With DFT-PBEsol, we obtain for ScYPt2 (Amm2) a lowest zone-center optical phonon frequency (negative if imaginary) of 74.77 cm-1, an EPC constant λ of 0.364 and an electron mean free path at 300 K of 5.925 nm.

Calculations on rhombohedral Ir<sub>4</sub>NiSi<sub>2</sub> (R-3m) (+4.5% (0001) biaxial strain, out-of-plane dimension fixed) with DFT-r2SCAN yield a lowest zone-center optical phonon frequency (negative if imaginary) of 83.15 cm-1.